Computed values

methylated a-SiO2 representing SiOCH, with surface densities of 2.8 nm⁻² for Si-CH3 and 1.4 nm⁻² for OH, reaction O-H* + Ru(EtCp)(NC4H4) → O-Ru(NC4H4)* + EtCpH (Ru(EtCp)(NC4H4) = (ethylcyclopentadienyl)(pyrrolyl)ruthenium), 1.45 nm² surface unit cell, gas-phase pressure of 10 Pa by transition-state theory on HSE06-D3(BJ)//r2SCAN+rVV10 (remark: r2SCAN+rVV10 missed its lab check on sticking probabilities; a lower path may exist; one patch of a glass that a learned potential made; the product can fall back, so it assumes a further step that takes 1 s; the slab may have a lower form; with estimated vibrations) → log10 of the site-normalised net rate (s⁻¹) at 150 °C, parallel reactions not considered -21.8, log10 of the site-normalised net rate (s⁻¹) at 250 °C, parallel reactions not considered -19.4, log10 of the site-normalised net rate (s⁻¹) at 350 °C, parallel reactions not considered -15.9, log10 of the site-normalised net rate (s⁻¹) at 450 °C, parallel reactions not considered -13.5